{"compound": "cubic BAs", "space_group": "F-43m", "system": "Hf on B's site", "method": "hybrid DFT (HSE06)", "remark": "this method missed its lab check", "highest stable charge state [e]": 1, "lowest stable charge state q [e]": -1}
{"compound": "polar orthorhombic (Pca21) Hf₀.₅Zr₀.₅O₂ with Ca on 3.12% of the cation sites and compensating vacancies on 1.56% of the O sites", "system": "in-plane lattice fixed to the polar phase's (001) plane at +3% biaxial strain, most stable orientation of this phase, one Zr₁₆Hf₁₅CaO₆₃ special quasirandom structure", "method": "DFT (r2SCAN)", "remark": "not checked against measurements", "shortest cell edge in the pseudocubic setting [Å]": 4.978, "intermediate pseudo-cubic cell parameter [Å]": 5.207, "maximum pseudocubic lattice parameter [Å]": 5.427}